First-principles data

Formula, Symmetry, Case, Method, Electronic DOS in a window of about ±0.4 eV centered on the Fermi energy [states/eV per atom]
BaMg2Tl, Fm-3m, "Sn substituting for Tl, 1 in 8", r²SCAN, 0.389